Calculated properties

HSE06 run on SrCaSi (space group Pnma) finished: calculated least direct gap = 0.84 eV, calculated band gap with spin-orbit coupling = 0.83 eV
r2SCAN run on Sc4Zr7Pb2B20 (space group P-6m2) finished: density = 6.28 g/cm³, energy above competing phases = 30 meV/atom, cohesive energy = 6.55 eV/atom, states at Fermi level = 0.20 per eV per atom
DD-RSH-CAM with spin-orbit coupling run on ordered In0.75Ga0.25N (space group I-42m) finished: calculated band gap = 0.8 eV
r2SCAN run on WNiPt (001) (space group P2_1/m), without spin polarization finished: work function = 5.3 eV
r2SCAN run on AgHfTi2Se6 (space group P-31m), (10-12) surface finished: work function = 5.1 eV
r2SCAN run on GdGe17Si6O47F (space group P1) finished: density = 3.96 g/cm³, energy above competing phases = 88 meV/atom, cohesive energy = 5.36 eV/atom
r2SCAN+U run on Y7AlW8O32 (space group Fmmm) (remark: the magnetic order is undecided) finished: net magnetic moment = 0.1 μB/atom
the study of adsorption in HSE06 (starting from r2SCAN's structures) run on Hf2In2C (0001) (space group R-3m) finished: adsorption energy of H by HSE06 = 0.26 eV
r2SCAN run on LiV3N4 (space group P6_3/mmc) (remark: the magnetic order is undecided) finished: largest atomic moment = 0.35 μB, magnetisation = 0.00 T, size of the spin polarisation at Fermi level = 0.00 %, lead of parallel spins over the best other order = -2 meV per magnetic atom
r2SCAN run on Ti3Ga2Sn (space group Immm) finished: density = 6.66 g/cm³, energy above competing phases = 80 meV/atom, cohesive energy = 4.26 eV/atom, states at Fermi level = 0.55 per eV per atom
r2SCAN run on NdB3N4 (space group P-62c) finished: formation energy = -1.3 eV/atom
r2SCAN run on V2Tc (space group Cmmm) finished: volume = 13 Å³/atom